{"formula": "W at the coincidence interface of Ir(111) with Ti-terminated TiN(111)", "case": "substituting on the most compressed Ir site, one solute atom per 1.02 nm², matched at 16:13 surface cells, rotated by 13.9°, TiN strained by 0.8% and 0.8%", "xc": "DFT (r2SCAN)", "remark": "not checked against measurements; an idealized interface, with no sites tried inside the TiN", "segregation energy from a substitutional site in bulk Ir (negative if bound) [eV]": 0.31}
{"formula": "copper impurity at the CSL Σ5 (310)[001] symmetric tilt boundary in fcc iridium", "case": "substituting for Ir 2.3 Å from the boundary plane, one solute atom per 0.94 nm²", "xc": "DFT (r2SCAN)", "remark": "this method missed its lab check", "segregation energy from a substitutional site in bulk Ir (negative if bound) [eV]": 0.04}
{"formula": "Si at the Ir(111)/α-quartz SiO2(0001) coincidence interface with O-terminated SiO2", "case": "one solute atom per 0.83 nm², matched at 13:4 surface cells, rotated by 13.9°, SiO2 strained by -0.4% and -0.4%", "xc": "DFT (r2SCAN)", "remark": "not checked against measurements; an idealized interface, with no sites tried inside the SiO2; the partner has distorted; a lower, rearranged form isn't counted", "segregation energy from a substitutional site in bulk Ir (negative if bound) (most stable site) [eV]": -3.22}
{"formula": "S at the Ir(111)/α-Al2O3(0001) coincidence interface with Al-terminated α-Al2O3", "case": "substituting on the most compressed Ir site, one solute atom per 0.77 nm², matched at 3:1 surface cells, rotated by 30°, Al2O3 strained by -1.1% and -1.1%", "xc": "DFT (r2SCAN)", "remark": "not checked against measurements; an idealized interface, with no sites tried inside the Al2O3; the cell's two interfaces act on each other across the thin layer", "segregation energy from a substitutional site in bulk Ir (negative if bound) [eV]": -0.34}